Q: What does r²SCAN+rVV10//rev-vdW-DF2 give for the reaction Ru(PhEt)(chd)* → Ru(PhEt)* + chd* on Ru(10-15) precovered with 5.9 O per nm² (1.69 nm² cell, PhEt: ethylbenzene, chd: 1,3-cyclohexadiene) (remark: the same calculation in rev-vdW-DF2 missed its lab check on clean surfaces' barriers; a bond is so stretched that an adsorbate may be little more than its pieces; the layer rearranges into a higher form than its reference, and a lower one may exist; the barrier may be far too high, as the path may not begin at the reactant's lowest pose; the search may have missed a lower arrangement of the layer; only an estimate, as no saddle converged)?
A: The Ea from the adsorbed reactant is 1.05 eV.

Task: estimate the optB88-vdW//rev-vdW-DF2 result for the reaction Ir(MeCp)(chd)* → Ir(cyclo[C(CH2)CHCHCHCH])(chd)* + H* on Ir(211) precovered with 7.7 CO per nm² (1.82 nm² cell, chd: 1,3-cyclohexadiene) (remark: the same calculation in rev-vdW-DF2 missed its lab check on clean surfaces' barriers; an adsorbate's ring lies on the surface, and has nearly left its metal).
Answer: Ea from the adsorbed reactant 0.61 eV

Q: What does r²SCAN+rVV10//rev-vdW-DF2 give for the reaction Rh(EtCp)(chd)* → Rh(chd)* + (EtCp)* on Rh(111) precovered with 7.6 O per nm² (1.57 nm² cell, chd: 1,3-cyclohexadiene) (remark: the same calculation in rev-vdW-DF2 missed its lab check on clean surfaces' barriers; the energy of spin polarization is rev-vdW-DF2's; the layer rearranges into a lower form than its reference; includes a transfer of charge that depends on the cell, and is probably overstated; the layer has a lower arrangement that the search missed; counts from the reactant's rearranged layer; the top may be too high, as its layer is in a higher form than the reactant's; the search may have missed a lower arrangement of the layer; DFT didn't follow the whole path; the slab's lower magnetic state isn't used)?
A: The Ea from the adsorbed reactant is 1.15 eV.